DFT results

TPSS predicts that LaAl2Pb2 in P-3m1 has a calculated Eg of 0.00 eV.